Simulation summary

free-standing (101) slab of tetragonal (P42/nmc) Hf₀.₅Zr₀.₅O₂ with 5 cation layers, indices based on a 3.6 × 3.6 × 5.2 Å unit cell, alternating Hf/Zr layers, 1 substitution(s) of 2 F for one O per 45 Å² on each side by PBEsol on r2SCAN+rVV10 geometries (remark: not checked against measurements; the bare film is only metastable) => reaction energy ΔE_r of the pristine film with HF, releasing H₂O, per O replaced by 2 F (negative if favourable) -2.376 eV
substrate-free HfO₂ film with a thickness of 8 cation layers, cut parallel to the (011) plane of the polar Pca21 crystal, c-axis polarization, per 37 Å² cell: 2 extra F⁻ on the positive side, 2 F in place of O on the negative side by r2SCAN+rVV10 (remark: not checked against measurements; includes the effect of the field from its faces' net charge; the bare film is only metastable; it may have no barrier to the lower form; only metastable) => energy change ΔE on adding charges to the faces of the bare film by uptake of HF and loss of H₂O (per pair, negative when favoured) -2.778 eV